| Crystal | Symmetry | System | Method | Result |
|---|---|---|---|---|
| tetragonal LaNi<sub>9</sub>In<sub>2</sub> (100) surface | P4/mbm | 4.1 Å thick film | PBEsol | work function 4.73 eV |
| SrAu4ZnIn | - | (100) film, about 7 Å thick, with Pt for the outermost Au | GAM | electronic density of states near the Fermi level (within about 0.2 eV) 0.473 states/eV per atom |
| orthorhombic ScSCl | Pmmn | - | evGW0@PBEsol | calculated bandgap 4.08 eV |
| tetragonal CaLa<sub>5</sub>S<sub>8</sub> | I-4 | Zr<sub>La</sub> defect (site 1 of 2), substituted fraction x = 1/10 | r2SCAN | energy of substitution 2.33 eV |
| HfZr4MoN6 | Pm | neutral Mo-on-Zr antisite (site 2 of 4), 24-atom cell, from the pure elements | r2SCAN | defect formation enthalpy ΔH<sub>f</sub> 3.53 eV |
| Sr8Ca | I4/mmm | (001) surface, 5.9 Å film | BLYP | work function 0.57 eV |
| tetragonal AuTlS<sub>2</sub> (100) surface | P4/mbm | 14.8 Å thick film | r2SCAN | surface energy 0.18 J/m² |
| Au3Ag | Cmmm | neutral Au vacancy (next to 4 Ag and 8 Au), 32-atom cell, Au-rich | PBEsol | defect formation enthalpy ΔH<sub>f</sub> 0.84 eV |